Calculated properties

## α-cristobalite SiO2(101) with 4.9 NH2 per nm², reaction N-H* + HfCp(NMe2)3 → N-Hf(C5H5)(NMe2)2* + HNMe2 (HfCp(NMe2)3 = (cyclopentadienyl)tris(dimethylamido)hafnium), 1.63 nm² cell, gas at 10 Pa
transition-state theory on ωB97M-V//r2SCAN+rVV10 results
remark: r2SCAN+rVV10 missed its lab check on sticking probabilities; the slab has a lower form; the surface is metastable, as it has a lower form
Arrhenius activation energy of the reaction from the adsorbed state (250 °C): 0.52 eV
log10 of the rate constant of the reaction from the adsorbed state in s⁻¹ (250 °C): 5.8
log10 of the reverse rate constant in s⁻¹ (250 °C): 7.9
log10 of the reaction probability per collision (250 °C): -4.7

## amorphous HfO2 surface with an OH density of 6.7 nm⁻², reaction O-H* + ZnEt2 → O-ZnEt* + C2H6 (ZnEt2 = diethylzinc) at a full inhibitor layer of butanethiol (bound by BuSH + OH* → C4H9S* + H2O; 3.3 per nm²), less one molecule per cell,, 1.19 nm² supercell, gas pressure 10 Pa
transition-state theory on rev-vdW-DF2//r2SCAN+rVV10 results
remark: not checked against measurements; one patch of a glass that a learned potential made; with estimated vibrations
Arrhenius activation energy of the reaction from the adsorbed state (250 °C): 0.45 eV
log10 of the rate constant of the reaction from the adsorbed state in s⁻¹ (250 °C): 7.8
log10 of the reverse rate constant in s⁻¹ (250 °C): -3.6
Arrhenius activation energy of desorption of the gaseous product (250 °C): 0.22 eV
log10 of the rate constant of desorption of the gaseous product in s⁻¹ (250 °C): 12.4
log10 of the reaction probability per collision (250 °C): -5.0

## clean (100)-oriented TiN surface, reaction MoCl5 → MoCl4* + Cl* at a full inhibitor layer of benzoic acid (bound by PhCOOH → C7H5O2* + ½ H2; 5.6 per nm²), less one molecule per cell,, 1.78 nm² supercell, gas pressure 10 Pa
transition-state theory on r2SCAN+rVV10 results
remark: not checked against measurements; each molecule is taken to wait as the bound ion; from a constrained structure, not a true saddle; the adsorbed precursor is ionized, so this holds only at about one per cell; the top may be a constrained point on the way into the layer; with estimated vibrations
Arrhenius activation energy of the reaction from the adsorbed state (400 °C): 3.11 eV
log10 of the prefactor of the reaction from the adsorbed state in s⁻¹ (400 °C): 11.2
log10 of the rate constant of the reaction from the adsorbed state in s⁻¹ (400 °C): -12.1